[r2SCAN+rVV10] C22H46N6S2 (P-1, No. 2): elastic constant (C11) = 30.0 GPa, elastic constant (C12) = 11.6 GPa, elastic constant (C13) = 8.4 GPa, elastic constant (C22) = 18.1 GPa, elastic constant (C23) = 9.7 GPa, elastic constant (C33) = 15.8 GPa
[r²SCAN] Al2PY4 (C2/m, No. 12): log moment slope with log volume = 0.04, hydrostatic bulk modulus = 62.3 GPa
[r2SCAN+rVV10] C8H12CuN6O8 (P21/c): mean Bader charge (Cu) = 1.24 e, mean Bader charge (C) = 0.57 e, mean Bader charge (O) = -0.75 e, mean Bader charge (N) = -0.59 e, mean Bader charge (H) = 0.31 e
[r2SCAN+rVV10 shifted to the HSE06 gap] La2(C4O4)(SO4)2·4H2O (P21/c, No. 14): refractive index at 589 nm (along b) = 1.70, refractive index at 589 nm (at 24° from a) = 1.74, refractive index at 589 nm (at 52° from c) = 1.82